Simulation summary

Within rev-vdW-DF2, AlH(CH3)2 adsorbed on F-precovered (17.2 nm⁻²) Al-terminated Al3Ta(110) (slab cell with a surface area of 1.4 nm²) (remark: the surface itself rearranges; an adsorbed state may be short-lived; it may split as it lands; the layer has a lower arrangement that the search missed; may include a further rebuilding of the surface; the layer is metastable) is found to have a Al-C bond length within the adsorbate of 1.97 Å and a Al-H bond length within the adsorbate of 1.61 Å.
A Na substitutional on Al in α-Al2O3 in R-3c (charge -1, spin 1/2, about C1 symmetry, nucleus: Al with 6 O at 1.78 to 2.03 Å, 1.96 Å from the atom with the most spin) was studied in PBEsol on HSE06 geometries (remark: the sign means little, as η is near 1), where its quadrupole coupling eQVzz/h of ²⁷Al equals 4.17 MHz.
Within binary-encounter-Bethe (BEB) theory on G0W0 levels//ωB97X-D3(BJ), gaseous GaMe3(CO) (name: carbonyltrimethylgallium) (remark: not checked against measurements) is found to have an electron-impact ionization rate coefficient (Maxwellian electrons, kT = 2 eV) of 3.8e-16 m³/s, an electron-impact ionization rate coefficient (Maxwellian electrons, kT = 3 eV) of 3.1e-15 m³/s, an electron-impact ionization rate coefficient (Maxwellian electrons, kT = 5 eV) of 2e-14 m³/s and an electron-impact ionization rate coefficient (Maxwellian electrons, kT = 10 eV) of 1.1e-13 m³/s.
Within hybrid DFT (HSE06), a Li substitutional on Zn in orthorhombic ordered Mg0.5Zn0.5O in Pmc2_1 (ordered phase of the alloy) is found to have a distance from the Li atom to its nearest neighbour, O (charge +1) of 1.85 Å, a displacement of the Li atom from the lattice site (charge +1) of 0.31 Å, a distance from the Li atom to its nearest neighbour, O (charge 0) of 1.90 Å, a displacement of the Li atom from the lattice site (charge 0) of 0.28 Å, a distance from the Li atom to its nearest neighbour, O (charge -1) of 1.98 Å and a displacement of the Li atom from the lattice site (charge -1) of 0.01 Å.
Within DFT (PBEsol), 1L GaInTe3 (α-In2Se3 prototype, bottom→top Te-Ga-Te-In-Te) (polar AbBaC stacking held at the lattice of the polar form, whose tetrahedral metal is at the bottom) (remark: not checked against measurements; the gap closes away from the polar form, so it's sensitive to the k-mesh) is found to have an energy relative to the polar form of 15.04 meV per 5-atom cell.
a rearranged form of hydroxylated tetragonal SrTiO3(001), SrO-ended, with OH that bridge two Sr and lattice OH, after replacing 6.6 OH per nm² by F (1.21 nm² cell) was studied in r2SCAN+rVV10 (remark: from a provisional projection), where its mean F-Sr ICOHP (added F bonded to 2 Sr) equals -1.28 eV and its mean F-Sr bond order ICOBI (added F bonded to 2 Sr) equals 0.15.
Within rev-vdW-DF2, the CH3CHNCH3* → CH3CNCH3* + H* step on the (101) face of Al/Cu-terminated θ-CuAl2 (remark: not checked against measurements) is found to have a reaction energy (each species adsorbed separately) of 0.16 eV.
Within PBE0-D3(BJ)/SMD//B3LYP-D4, the O–O-preserving pathway for Ge–N cleavage by H2O2(aq) in a GeF3-NH2 cluster representing the oxidized surface of germanium nitride (associative pathway, 3 additional explicit waters, etchant concentration 1 mol/L) (remark: this method missed its lab check; the change with temperature is unreliable) is found to have a log10 of the Eyring rate per bond in s⁻¹ (80 °C, 1 mol/L of etchant) of 0.8.